Simulation summary

low-density non-crystalline InGaZnO$_{4}$ (mass density 5.53 g/cm³), Ga atom (neighbours O at 1.81, 1.84, 1.87 and 1.90 Å; nearest metal Zn at 3.18 Å; 4.14 Å from the defect) at an O vacancy holding one H (charge 0; as H on metal; the missing O was bonded to 4 In; nearest metals In at 2.2 Å, In at 2.3 Å, In at 2.6 Å, In at 2.7 Å and Ga at 3.6 Å) by r²SCAN (remark: a learned potential made the glass; this form is never the stable one in HSE06) -> spin-up minus spin-down s-electron count in the atomic PAW sphere 0.004 electrons, p-electron spin moment of the atom within its PAW sphere 0.004 electrons, d component of the site-projected spin magnetisation (PAW sphere) 0.001 electrons